Relaxed structures from a DFT study of interstitial N at the threading edge (a-type) dislocation in AlN (P63mc)

They can include metastable forms and reference structures, such as a clean host or a free molecule. Learned potentials proposed many of the starting structures, and made any amorphous part.

The defect in the dipole's cell (Al340N341, net moment 1 μB), relaxed in r2SCAN:
681
Lattice="26.4386 0 -0.0002 1.6211 26.9622 -0.0001 0 0 9.9566" pbc="T T T"
Al 19.336 16.455 0.002
Al 18.069 19.371 0.008
Al 15.089 19.54 0
Al 16.911 22.139 0
Al 20.893 18.971 0.11
Al 20.095 21.969 0.063
N 8.995 9.055 1.82
N 22.226 16.179 1.84
N 23.572 18.982 1.821
N 22.168 0.146 1.896
N 18.897 0.198 1.9
N 25.468 0.239 1.893
N 2.356 0.409 1.892
N 15.57 0.384 1.9
N 5.678 0.583 1.895
N 12.256 0.571 1.9
N 8.969 0.661 1.899
N 20.556 2.818 1.894
N 23.791 2.82 1.892
N 0.624 2.918 1.893
N 17.307 2.906 1.898
N 3.94 3.087 1.895
N 14.002 3.087 1.899
N 7.301 3.296 1.899
N 10.65 3.3 1.901
N 19 5.517 1.894
N 22.18 5.471 1.89
N 25.368 5.506 1.891
N 2.154 5.628 1.895
N 15.793 5.644 1.9
N 5.448 5.845 1.903
N 12.507 5.866 1.907
N 8.984 6.243 1.932
N 20.662 8.181 1.885
N 23.727 8.168 1.882
N 17.62 8.288 1.886
N 26.782 8.254 1.881
N 3.345 8.441 1.878
N 14.637 8.478 1.883
N 6.224 8.73 1.855
N 11.769 8.759 1.857
N 22.203 10.867 1.876
N 25.192 10.913 1.873
N 19.223 10.956 1.881
N 1.7 11.097 1.874
N 16.29 11.157 1.884
N 4.604 11.352 1.869
N 13.388 11.389 1.875
N 7.497 11.609 1.857
N 10.491 11.621 1.858
N 20.735 13.601 1.874
N 23.691 13.56 1.863
N 17.833 13.84 1.887
N 26.609 13.751 1.869
N 3.075 14.004 1.872
N 14.919 14.055 1.882
N 6 14.223 1.868
N 11.989 14.245 1.873
N 8.994 14.304 1.868
N 25.1 16.377 1.855
N 19.369 16.513 1.896
N 1.546 16.662 1.868
N 16.451 16.73 1.888
N 4.486 16.865 1.872
N 13.501 16.899 1.882
N 7.482 16.973 1.874
N 10.502 16.984 1.877
N 26.367 19.305 1.855
N 18.08 19.384 1.894
N 2.882 19.498 1.87
N 15.091 19.547 1.89
N 5.914 19.62 1.876
N 12.051 19.646 1.885
N 8.983 19.671 1.881
N 24.03 21.775 1.887
N 20.065 21.963 1.909
N 27.38 22.03 1.881
N 16.893 22.129 1.901
N 4.178 22.2 1.884
N 7.375 22.302 1.886
N 10.549 22.325 1.89
N 13.717 22.266 1.894
N 22.133 24.42 1.905
N 25.496 24.508 1.893
N 2.404 24.704 1.889
N 18.746 24.657 1.904
N 15.448 24.831 1.9
N 5.701 24.869 1.89
N 12.193 24.949 1.896
N 8.957 24.961 1.893
N 21.001 19.134 1.96
Al 25.059 18.149 2.447
Al 25.836 21.037 2.447
Al 18.918 2.007 2.474
Al 22.17 1.957 2.472
Al 25.443 2.04 2.472
Al 2.314 2.201 2.473
Al 15.619 2.179 2.476
Al 5.65 2.385 2.474
Al 12.295 2.376 2.477
Al 8.976 2.475 2.475
Al 20.58 4.617 2.476
Al 23.779 4.618 2.475
Al 0.566 4.711 2.476
Al 17.371 4.705 2.478
Al 3.839 4.874 2.479
Al 14.11 4.877 2.481
Al 7.197 5.085 2.5
Al 10.755 5.093 2.499
Al 19.106 7.313 2.482
Al 22.19 7.265 2.479
Al 25.282 7.3 2.479
Al 1.914 7.418 2.481
Al 16.055 7.437 2.485
Al 4.915 7.609 2.483
Al 13.072 7.632 2.486
Al 7.747 7.917 2.489
Al 10.257 7.936 2.493
Al 20.689 9.97 2.482
Al 23.71 9.956 2.478
Al 26.719 10.046 2.477
Al 17.697 10.084 2.484
Al 3.236 10.238 2.476
Al 14.758 10.28 2.481
Al 6.136 10.507 2.472
Al 11.861 10.534 2.476
Al 8.997 10.754 2.472
Al 22.203 12.642 2.478
Al 19.223 12.739 2.485
Al 25.198 12.69 2.474
Al 1.696 12.89 2.473
Al 16.308 12.958 2.483
Al 4.603 13.14 2.473
Al 13.397 13.177 2.479
Al 7.516 13.36 2.476
Al 10.479 13.371 2.478
Al 23.709 15.313 2.472
Al 20.719 15.364 2.486
Al 26.621 15.534 2.468
Al 17.841 15.64 2.49
Al 3.077 15.797 2.471
Al 14.927 15.85 2.483
Al 6.012 15.997 2.475
Al 11.981 16.019 2.48
Al 8.995 16.074 2.477
Al 22.236 17.884 2.476
Al 19.456 18.319 2.522
Al 1.467 18.455 2.466
Al 16.537 18.528 2.487
Al 4.432 18.649 2.47
Al 13.545 18.684 2.482
Al 7.462 18.754 2.474
Al 10.511 18.765 2.477
Al 22.582 20.485 2.46
Al 18.465 21.166 2.452
Al 2.621 21.269 2.459
Al 15.268 21.332 2.474
Al 5.807 21.402 2.467
Al 12.117 21.432 2.475
Al 8.968 21.456 2.472
Al 23.836 23.596 2.456
Al 20.368 23.68 2.46
Al 27.224 23.813 2.46
Al 17.054 23.916 2.469
Al 4.093 23.985 2.466
Al 7.349 24.091 2.47
Al 10.571 24.116 2.473
Al 13.793 24.057 2.475
Al 22.142 26.256 2.468
Al 25.455 26.32 2.467
Al 18.813 26.443 2.47
Al 2.35 26.495 2.468
Al 15.498 26.627 2.474
Al 5.671 26.662 2.47
Al 12.216 26.749 2.474
Al 8.958 26.761 2.472
N 7.714 7.83 4.342
N 10.287 7.84 4.344
N 8.999 10.724 4.329
N 23.719 15.289 4.347
N 22.234 17.837 4.327
N 25.073 18.114 4.316
N 18.917 2.03 4.386
N 22.172 1.977 4.383
N 25.445 2.064 4.381
N 2.316 2.23 4.382
N 15.617 2.207 4.388
N 5.655 2.413 4.388
N 12.29 2.402 4.392
N 8.976 2.498 4.391
N 20.582 4.629 4.381
N 23.78 4.632 4.379
N 0.563 4.729 4.379
N 17.374 4.72 4.384
N 3.835 4.896 4.384
N 14.114 4.897 4.388
N 7.214 5.119 4.392
N 10.74 5.124 4.395
N 19.111 7.311 4.374
N 22.191 7.266 4.372
N 25.278 7.301 4.37
N 1.901 7.411 4.368
N 16.07 7.427 4.373
N 4.885 7.586 4.362
N 13.105 7.605 4.366
N 23.712 9.948 4.366
N 20.686 9.961 4.37
N 26.725 10.032 4.364
N 17.691 10.068 4.372
N 3.243 10.218 4.363
N 14.754 10.258 4.37
N 6.142 10.479 4.354
N 11.858 10.504 4.356
N 22.202 12.628 4.363
N 19.209 12.719 4.37
N 25.211 12.672 4.358
N 1.713 12.868 4.361
N 16.297 12.937 4.374
N 4.619 13.118 4.36
N 13.385 13.155 4.367
N 7.526 13.339 4.351
N 10.473 13.351 4.354
N 20.705 15.337 4.364
N 26.638 15.51 4.352
N 17.837 15.622 4.38
N 3.091 15.776 4.36
N 14.92 15.831 4.374
N 6.022 15.982 4.36
N 11.975 16.004 4.366
N 8.996 16.062 4.361
N 19.467 18.3 4.402
N 1.467 18.437 4.356
N 16.544 18.513 4.383
N 4.432 18.64 4.364
N 7.462 18.75 4.368
N 13.546 18.675 4.377
N 10.511 18.76 4.371
N 22.625 20.54 4.397
N 25.821 21.046 4.373
N 18.431 21.156 4.384
N 2.61 21.277 4.375
N 15.267 21.333 4.387
N 5.802 21.41 4.375
N 12.118 21.436 4.381
N 8.967 21.463 4.377
N 23.842 23.612 4.381
N 20.376 23.751 4.387
N 27.221 23.836 4.376
N 17.052 23.939 4.393
N 4.091 24.007 4.378
N 7.349 24.109 4.38
N 10.571 24.132 4.383
N 13.792 24.073 4.387
N 22.143 26.278 4.391
N 25.457 26.345 4.383
N 2.352 26.525 4.38
N 18.811 26.483 4.387
N 5.674 26.69 4.383
N 15.494 26.655 4.39
N 8.959 26.783 4.385
N 12.215 26.771 4.387
Al 5.437 5.853 4.939
Al 12.522 5.873 4.941
Al 8.99 6.299 4.861
Al 8.997 8.996 4.942
Al 23.562 18.917 4.932
Al 24.048 21.788 4.92
Al 18.892 0.225 4.962
Al 22.167 0.171 4.958
Al 25.471 0.269 4.957
Al 2.359 0.44 4.959
Al 15.566 0.413 4.966
Al 5.681 0.608 4.96
Al 12.255 0.593 4.963
Al 8.97 0.68 4.96
Al 20.556 2.837 4.962
Al 23.792 2.84 4.96
Al 0.625 2.943 4.958
Al 17.306 2.928 4.962
Al 3.941 3.114 4.957
Al 14.003 3.111 4.961
Al 7.302 3.323 4.953
Al 10.65 3.324 4.954
Al 19.005 5.526 4.962
Al 22.181 5.481 4.962
Al 25.365 5.518 4.959
Al 2.145 5.64 4.955
Al 15.803 5.652 4.958
Al 20.662 8.178 4.967
Al 23.726 8.166 4.965
Al 26.78 8.249 4.964
Al 17.623 8.28 4.968
Al 3.34 8.427 4.963
Al 14.644 8.462 4.967
Al 6.228 8.696 4.955
Al 11.766 8.722 4.957
Al 19.215 10.941 4.972
Al 22.202 10.856 4.97
Al 25.199 10.9 4.966
Al 1.712 11.079 4.963
Al 16.281 11.138 4.97
Al 4.618 11.328 4.961
Al 13.377 11.365 4.966
Al 7.51 11.58 4.96
Al 10.482 11.592 4.962
Al 23.699 13.541 4.968
Al 20.725 13.581 4.975
Al 26.626 13.729 4.961
Al 17.821 13.82 4.973
Al 3.093 13.981 4.96
Al 14.905 14.034 4.971
Al 6.016 14.202 4.963
Al 11.978 14.224 4.968
Al 8.996 14.288 4.963
Al 22.226 16.153 4.979
Al 25.11 16.351 4.954
Al 19.37 16.488 4.984
Al 1.558 16.639 4.958
Al 16.446 16.713 4.979
Al 4.496 16.848 4.963
Al 13.496 16.882 4.973
Al 7.487 16.963 4.965
Al 10.501 16.973 4.968
Al 21.053 19.074 4.984
Al 26.346 19.278 4.955
Al 18.095 19.375 5.001
Al 2.872 19.486 4.962
Al 15.1 19.537 4.978
Al 5.912 19.617 4.965
Al 12.055 19.641 4.971
Al 8.983 19.669 4.967
Al 27.375 22.046 4.951
Al 16.883 22.145 4.981
Al 4.175 22.214 4.96
Al 7.374 22.313 4.963
Al 10.551 22.334 4.967
Al 13.719 22.275 4.971
Al 22.13 24.449 4.964
Al 25.497 24.537 4.952
Al 2.404 24.733 4.957
Al 18.733 24.702 4.976
Al 5.702 24.892 4.96
Al 15.446 24.853 4.969
Al 8.959 24.979 4.963
Al 12.194 24.966 4.965
Al 19.908 22.088 5.061
N 6.224 8.73 6.833
N 11.77 8.76 6.835
N 8.995 9.055 6.799
N 4.604 11.351 6.848
N 7.497 11.609 6.835
N 10.491 11.621 6.836
N 23.691 13.563 6.843
N 26.612 13.747 6.846
N 6.001 14.223 6.847
N 8.995 14.304 6.847
N 22.228 16.194 6.837
N 25.109 16.369 6.831
N 1.549 16.661 6.847
N 4.488 16.865 6.85
N 23.609 18.946 6.791
N 21.041 19.206 6.849
N 26.376 19.304 6.838
N 2.887 19.498 6.848
N 24.06 21.782 6.831
N 20.056 21.971 6.846
N 22.168 0.146 6.874
N 18.897 0.196 6.878
N 25.468 0.24 6.87
N 2.357 0.409 6.87
N 15.571 0.383 6.879
N 5.679 0.584 6.874
N 12.256 0.571 6.878
N 8.969 0.661 6.877
N 20.556 2.818 6.872
N 23.791 2.819 6.871
N 0.624 2.918 6.871
N 17.307 2.906 6.876
N 3.941 3.087 6.873
N 14.002 3.087 6.878
N 7.301 3.296 6.877
N 10.65 3.3 6.88
N 19 5.518 6.872
N 22.18 5.471 6.869
N 25.368 5.506 6.869
N 2.154 5.628 6.873
N 15.793 5.644 6.878
N 5.448 5.844 6.881
N 12.507 5.866 6.886
N 8.984 6.243 6.91
N 20.662 8.182 6.863
N 23.726 8.168 6.861
N 17.621 8.289 6.865
N 26.782 8.254 6.86
N 3.345 8.441 6.856
N 14.637 8.479 6.861
N 22.203 10.868 6.855
N 25.191 10.913 6.852
N 19.224 10.958 6.859
N 1.701 11.096 6.852
N 16.291 11.159 6.861
N 13.388 11.389 6.853
N 20.737 13.606 6.853
N 17.837 13.846 6.863
N 3.075 14.003 6.85
N 14.92 14.056 6.86
N 11.99 14.245 6.852
N 19.382 16.53 6.87
N 16.454 16.733 6.867
N 13.503 16.899 6.86
N 7.483 16.973 6.852
N 10.503 16.984 6.855
N 18.086 19.396 6.877
N 15.095 19.547 6.867
N 5.916 19.62 6.855
N 12.053 19.646 6.863
N 8.984 19.671 6.859
N 27.385 22.033 6.857
N 16.895 22.129 6.879
N 4.18 22.201 6.861
N 7.375 22.302 6.864
N 10.55 22.325 6.868
N 13.718 22.266 6.873
N 22.138 24.415 6.885
N 25.498 24.509 6.869
N 2.405 24.705 6.867
N 18.747 24.658 6.883
N 15.447 24.831 6.878
N 5.701 24.869 6.868
N 12.193 24.949 6.874
N 8.957 24.961 6.871
Al 22.655 20.489 7.237
Al 25.444 2.04 7.449
Al 26.627 15.528 7.445
Al 3.08 15.796 7.449
Al 22.232 17.917 7.444
Al 25.08 18.133 7.433
Al 1.476 18.455 7.443
Al 4.436 18.649 7.449
Al 25.845 21.043 7.41
Al 2.624 21.27 7.435
Al 5.808 21.402 7.445
Al 23.85 23.593 7.426
Al 27.227 23.815 7.436
Al 4.093 23.985 7.443
Al 7.349 24.091 7.448
Al 22.144 26.255 7.447
Al 25.457 26.322 7.441
Al 2.351 26.496 7.446
Al 5.672 26.663 7.448
Al 18.918 2.006 7.453
Al 22.17 1.957 7.45
Al 2.314 2.201 7.451
Al 15.62 2.178 7.456
Al 5.65 2.385 7.452
Al 12.295 2.376 7.455
Al 8.976 2.475 7.454
Al 20.58 4.617 7.455
Al 23.779 4.618 7.453
Al 0.566 4.711 7.454
Al 17.371 4.705 7.457
Al 3.839 4.874 7.457
Al 14.11 4.877 7.46
Al 7.197 5.085 7.478
Al 10.755 5.093 7.478
Al 19.106 7.314 7.46
Al 22.19 7.266 7.458
Al 25.282 7.3 7.457
Al 1.914 7.418 7.459
Al 16.055 7.438 7.463
Al 4.915 7.609 7.461
Al 13.072 7.632 7.464
Al 7.747 7.917 7.467
Al 10.257 7.936 7.472
Al 20.689 9.971 7.46
Al 23.71 9.956 7.457
Al 26.719 10.046 7.456
Al 17.697 10.085 7.462
Al 3.236 10.237 7.454
Al 14.759 10.281 7.459
Al 6.137 10.506 7.451
Al 11.862 10.534 7.454
Al 8.998 10.754 7.45
Al 22.203 12.644 7.457
Al 19.225 12.743 7.462
Al 25.198 12.691 7.453
Al 1.697 12.888 7.451
Al 16.311 12.961 7.46
Al 4.604 13.139 7.451
Al 13.398 13.178 7.457
Al 7.517 13.36 7.454
Al 10.479 13.371 7.457
Al 23.712 15.318 7.451
Al 20.719 15.371 7.465
Al 17.849 15.649 7.463
Al 14.929 15.851 7.462
Al 6.013 15.997 7.453
Al 11.982 16.019 7.459
Al 8.996 16.074 7.456
Al 19.491 18.351 7.463
Al 16.542 18.529 7.467
Al 13.548 18.685 7.459
Al 7.463 18.754 7.452
Al 10.513 18.765 7.455
Al 18.464 21.167 7.464
Al 15.269 21.332 7.458
Al 12.118 21.431 7.454
Al 8.969 21.456 7.451
Al 20.376 23.682 7.457
Al 17.052 23.917 7.454
Al 10.571 24.116 7.452
Al 13.793 24.056 7.454
Al 18.814 26.443 7.457
Al 15.498 26.627 7.454
Al 12.217 26.749 7.452
Al 8.958 26.761 7.45
N 22.847 20.66 9.235
N 25.278 7.302 9.349
N 1.901 7.412 9.346
N 4.885 7.586 9.34
N 13.104 7.603 9.344
N 7.714 7.83 9.32
N 10.287 7.84 9.322
N 23.712 9.949 9.345
N 20.686 9.961 9.348
N 26.724 10.035 9.343
N 17.691 10.067 9.35
N 3.242 10.219 9.342
N 14.753 10.256 9.348
N 6.141 10.479 9.332
N 11.858 10.503 9.335
N 8.999 10.723 9.307
N 22.201 12.632 9.341
N 19.209 12.719 9.348
N 25.207 12.678 9.337
N 1.712 12.869 9.339
N 4.618 13.118 9.338
N 13.383 13.154 9.345
N 7.525 13.339 9.33
N 10.472 13.351 9.332
N 20.7 15.341 9.341
N 23.71 15.305 9.324
N 26.635 15.512 9.331
N 3.09 15.777 9.338
N 6.021 15.982 9.338
N 11.972 16.004 9.344
N 8.995 16.062 9.34
N 22.187 17.9 9.312
N 25.06 18.119 9.305
N 1.464 18.438 9.334
N 4.431 18.64 9.343
N 7.461 18.75 9.346
N 10.508 18.76 9.35
N 25.843 21.059 9.349
N 18.916 2.028 9.364
N 22.172 1.98 9.362
N 25.448 2.069 9.359
N 2.317 2.232 9.361
N 15.619 2.203 9.367
N 5.655 2.414 9.367
N 12.291 2.401 9.37
N 8.976 2.498 9.369
N 20.581 4.629 9.359
N 23.78 4.633 9.357
N 0.564 4.731 9.357
N 17.374 4.719 9.362
N 3.836 4.897 9.362
N 14.115 4.896 9.367
N 7.215 5.119 9.371
N 10.741 5.123 9.373
N 19.111 7.311 9.352
N 22.191 7.267 9.351
N 16.07 7.426 9.351
N 16.291 12.93 9.35
N 17.814 15.599 9.353
N 14.911 15.828 9.352
N 19.392 18.236 9.351
N 16.519 18.509 9.36
N 13.539 18.675 9.354
N 18.445 21.153 9.381
N 2.616 21.277 9.352
N 15.271 21.335 9.368
N 5.803 21.41 9.353
N 12.119 21.437 9.36
N 8.968 21.463 9.355
N 23.87 23.647 9.36
N 20.389 23.735 9.373
N 27.227 23.842 9.355
N 17.054 23.937 9.371
N 4.093 24.008 9.357
N 7.349 24.109 9.358
N 10.572 24.132 9.361
N 13.793 24.074 9.365
N 22.145 26.283 9.368
N 25.464 26.361 9.359
N 2.354 26.528 9.358
N 18.814 26.468 9.37
N 5.675 26.691 9.361
N 15.495 26.652 9.368
N 8.96 26.784 9.363
N 12.215 26.771 9.366
N 21.483 20.715 9.604
Al 8.99 6.299 9.839
Al 18.891 0.222 9.94
Al 22.168 0.175 9.936
Al 25.475 0.276 9.936
Al 2.361 0.441 9.937
Al 15.571 0.405 9.944
Al 5.682 0.609 9.938
Al 12.256 0.592 9.941
Al 8.97 0.68 9.939
Al 20.555 2.836 9.94
Al 23.792 2.842 9.938
Al 0.626 2.946 9.937
Al 17.306 2.927 9.94
Al 3.941 3.115 9.936
Al 14.004 3.108 9.939
Al 7.302 3.324 9.931
Al 10.651 3.323 9.932
Al 19.004 5.526 9.94
Al 22.181 5.481 9.94
Al 25.365 5.519 9.938
Al 2.146 5.641 9.933
Al 15.803 5.652 9.936
Al 5.437 5.854 9.917
Al 12.523 5.872 9.919
Al 20.662 8.178 9.945
Al 23.726 8.167 9.943
Al 17.623 8.279 9.946
Al 26.78 8.251 9.942
Al 3.34 8.428 9.942
Al 14.643 8.46 9.946
Al 6.228 8.697 9.933
Al 11.765 8.721 9.936
Al 8.996 8.996 9.92
Al 19.215 10.941 9.95
Al 22.202 10.858 9.948
Al 25.198 10.904 9.944
Al 1.711 11.079 9.942
Al 16.278 11.133 9.948
Al 4.617 11.329 9.939
Al 13.376 11.364 9.944
Al 7.51 11.58 9.939
Al 10.481 11.591 9.941
Al 23.694 13.551 9.945
Al 26.625 13.73 9.94
Al 3.093 13.981 9.939
Al 14.903 14.032 9.948
Al 6.016 14.202 9.941
Al 11.976 14.224 9.946
Al 8.995 14.288 9.942
Al 22.216 16.181 9.941
Al 25.109 16.353 9.936
Al 1.557 16.639 9.936
Al 4.496 16.848 9.941
Al 7.486 16.963 9.943
Al 10.499 16.973 9.946
Al 23.551 18.926 9.922
Al 26.345 19.282 9.933
Al 2.872 19.486 9.941
Al 5.911 19.617 9.943
Al 12.051 19.642 9.95
Al 8.982 19.67 9.945
Al 24.165 21.872 9.938
Al 27.393 22.052 9.932
Al 4.179 22.215 9.938
Al 7.375 22.313 9.942
Al 10.552 22.335 9.945
Al 13.723 22.275 9.949
Al 22.127 24.455 9.939
Al 25.511 24.564 9.933
Al 2.408 24.737 9.936
Al 15.451 24.849 9.947
Al 5.703 24.893 9.939
Al 8.959 24.98 9.941
Al 12.195 24.965 9.943
Al 20.725 13.584 9.954
Al 17.812 13.808 9.952
Al 16.437 16.709 9.955
Al 13.492 16.883 9.951
Al 18.756 24.666 9.951
